Calculated properties

[r2SCAN+rVV10] Co2PtNi3Al6 (P2/m) (remark: doubtful: it includes the strain energy of another functional's geometry): formation enthalpy = -0.68 eV atom⁻¹
[r²SCAN] monoclinic Cd₆Zn₄Se₂TeS₇ (Pm) (remark: doubtful: it includes the strain energy of another functional's geometry): formation enthalpy = -0.77 eV atom⁻¹